Computed values

SCAN0 predicts that ZnLa2SiO6 (space group R-3) has a computed smallest direct gap of 7.043 eV.
DD-RSH-CAM gives InPO$_2$S$_2$ (space group P1) a computed smallest direct gap of 5.265 eV.